* TaCu2 (P6/mmm), (11-20) surface, 6.3 Å film: rev-vdW-DF2 (remark: doubtful: it includes the strain energy of another functional's geometry) surface energy γ 2.41 J/m2
* RuB (P-6m2), (11-20) surface, 9.9 Å film: r2SCAN surface energy γ 3.15 J/m2
* AlAs4GaIn2 (Amm2): GW (G₀W₀@PBE) theoretical energy gap 0.78 eV
* PdV5 (C2/m): PBEsol density of states N(E) averaged over approximately E_F ± 0.4 eV 1.024 states/eV per atom